DFT results

Q: What does r2SCAN meta-GGA give for Au3La3AsP2H3 (space group R3, No. 146)?
A: The electron effective mass m* is 0.22 m_e.

Task: estimate the r2SCAN meta-GGA result for In2Ag2TeS3 (space group C2, No. 5).
Answer: electron effective mass m* 0.11 m_e

Q: What does r2SCAN+D4 give for an ultrathin sheet of lithium thallium chloride LiTlCl4 (space group C2/m, No. 12) (2 layers)?
A: The electron effective mass m* is 0.55 m_e.

Q: What does GGA-PBEsol give for PdTl2Br6 (space group Fm-3m) (remark: doubtful: the gap is so narrow that the bands may be inverted)?
A: The electron effective mass m* is 0.30 m_e.

Q: What does rVV10 give for an ultrathin sheet of AgBSe2 (space group P-1, No. 2) (2 layers)?
A: The electron effective mass m* is 0.35 m_e.

Task: estimate the SG4 result for Bi2Si2O7 (space group C2/m, No. 12).
Answer: electron effective mass m* 0.75 m_e

Task: estimate the vdW-DF-cx result for the lithium silver aluminum selenide LiAgAl2Se4 (space group I-4, No. 82).
Answer: electron effective mass m* 0.19 m_e

Q: What does GGA-PBEsol give for Mg6Se2STe3 (space group P31m)?
A: The electron effective mass m* is 0.21 m_e.

Task: estimate the r2SCAN meta-GGA result for LaK2O6At (space group Fm-3m, No. 225).
Answer: electron effective mass m* 0.42 m_e

Task: estimate the rVV10 result for an ultrathin sheet of magnesium vanadium iodide MgVI4 (space group P2/m, No. 10) (2 layers) (remark: doubtful).
Answer: electron effective mass m* 1.05 m_e

Task: estimate the GFN1-xTB (tight binding) result for B4P3As (space group I-42m) (remark: doubtful).
Answer: electron effective mass m* 0.45 m_e

Q: What does GGA-PBEsol give for the yttrium gallium oxide YGaO3 (space group R-3c, No. 167)?
A: The electron effective mass m* is 0.51 m_e.

Q: What does r2SCAN+D3(BJ) give for an ultrathin sheet of bismuth rhodium bromide BiRhBr6 (space group C2, No. 5) (1 layer)?
A: The electron effective mass m* is 2.92 m_e.

Q: What does TASK give for ordered GaSe0.5S0.5 (space group Pm, No. 6) (remark: doubtful)?
A: The electron effective mass m* is 0.45 m_e.

Q: What does r2SCAN meta-GGA give for AlGa3Si2O10 (space group Cm)?
A: The electron effective mass m* is 0.39 m_e.

Q: What does TASK give for tetragonal SnTiO3 (space group P4mm) (remark: doubtful)?
A: The electron effective mass m* is 1.14 m_e.

Task: estimate the vdW-DF3-opt2 result for the calcium niobium nitride Ca2NbN3 (space group C2/c, No. 15).
Answer: electron effective mass m* 0.51 m_e

Q: What does OFR2 give for Cd2Rb2SSe2 (space group C2/m, No. 12)?
A: The electron effective mass m* is 0.22 m_e.

Task: estimate the GGA-PBEsol result for the copper cadmium iodide Cu2CdI4 (space group Fmm2, No. 42).
Answer: electron effective mass m* 0.20 m_e

Q: What does HISS give for an ultrathin sheet of TeAsCl (space group P63mc, No. 186) (1 layer)?
A: The electron effective mass m* is 0.17 m_e.

Task: estimate the GGA-PBEsol result for Pb4Sr4S4TeSe3 (space group R3m, No. 160).
Answer: electron effective mass m* 0.22 m_e

Task: estimate the GGA-PBEsol result for the cesium rubidium copper antimonide Cs4RbCuSb2 (space group R-3m, No. 166).
Answer: electron effective mass m* 0.20 m_e

Q: What does mBJ give for AgAlSeSO8 (space group Cm)?
A: The electron effective mass m* is 0.82 m_e.

Q: What does HISS give for Ag2Al6As3PTe4 (space group Fmm2)?
A: The electron effective mass m* is 0.38 m_e.